Calculated properties

When the gas-phase dissociative electron attachment e⁻ + n-C3F7 → CF3CF2CF⁻ + F (parent molecule: heptafluoropropyl radical) is calculated with r2SCAN-D4//ωB97X-D3(BJ) (remark: not checked against measurements), the minimum energy thermochemically required for the reaction at 0 K is 2.86 eV.